Simulation summary

According to r2SCAN meta-GGA, the (10-14) surface of hexagonal Th2NiP2 (space group P6_3/mmc) (no spin) has a workfunction of 3.08 eV.